Compound	Space group	System	Method	Remark	Result	measured
rhombohedral CsGeI3	-	-	PBEsol+D3	doubtful: this method may have relaxed the cell to another structure than the given one	elastic constant C33 36.73 GPa; elastic constant C44 17.71 GPa; Poisson's ratio from the Hill-averaged bulk and shear moduli 0.252; isotropic aggregate VP 2.981 km/s; isotropic aggregate VS 1.718 km/s; Debye temperature ΘD from the average sound velocity 166.5 K	-
ordered Al0.25Sc0.5In0.25N	I4/mmm	-	PBEsol	-	elastic constant C33 368.4 GPa; elastic constant C44 161.1 GPa	-
ordered Ga0.5Al0.5As0.5Sb0.5	P3m1	-	AM05	-	elastic constant C33 127.2 GPa; elastic constant C44 28.45 GPa	-
ScZnInC2	P-4m2	-	PBE	-	elastic constant C33 195.5 GPa; elastic constant C44 7.83 GPa; Poisson's ratio from the Hill-averaged bulk and shear moduli 0.347	-
MoSn2	P6222	on the lattice of MoPb2	r2SCAN	-	elastic constant C33 177.1 GPa; elastic constant C44 53.10 GPa; Poisson's ratio from the Hill-averaged bulk and shear moduli 0.225; isotropic aggregate VP 3.893 km/s; isotropic aggregate VS 2.318 km/s; Debye temperature ΘD from the average sound velocity 272.4 K	-
Ti3W3Al2C4	P-3m1	-	PBE	-	elastic constant C33 352.6 GPa; elastic constant C44 157.0 GPa	-
wurtzite GaAs	P63mc	-	PBEsol	-	elastic constant C33 155.1 GPa; elastic constant C44 34.44 GPa; Poisson's ratio from the Hill-averaged bulk and shear moduli 0.246; empirical Vickers hardness estimate 6.451 GPa; isotropic aggregate VP 4.889 km/s; isotropic aggregate VS 2.839 km/s	GaAs (F-43m): Poisson's ratio = 0.24, microindentation hardness = 7.5 GPa, longitudinal speed of sound = 5.24 km/s, transverse speed of sound = 3.35 km/s (single crystal, 300 K, piezoelectrically active shear mode)
WZ AlAs	-	-	PBE+D3(BJ)	-	elastic constant C33 150.9 GPa; elastic constant C44 31.34 GPa	-